Simulation summary

compound  case  functional  remark  electron affinity from the bulk CBM, averaged over both surfaces [eV]
a free-standing (-111) film of 3 cation layers cut from monoclinic (P21/c) HfO2  with 4 × (O replaced by 2 F) on each face per 44 Å² cell  one-shot HSE06 on r2SCAN+rVV10 orbitals and geometries  not checked against measurements; the k-mesh can miss a band edge  4.85
vacuum-separated Hf<sub>0.5</sub>Zr<sub>0.5</sub>O<sub>2</sub> (110) slab containing 8 cation planes and constructed from the non-centrosymmetric orthorhombic structure (space group Pca2_1)  bare slab strained biaxially to +3%, with c as the polar axis and Hf planes alternating with Zr planes  r2SCAN+rVV10  not checked against measurements; the k-mesh can miss a band edge  1.67
a free-standing (-111) film of 5 cation layers cut from monoclinic (P21/c) ZrO2  with 4 × (O replaced by 2 F) on each face per 44 Å² cell  r2SCAN+rVV10  not checked against measurements; the k-mesh can miss a band edge  5.62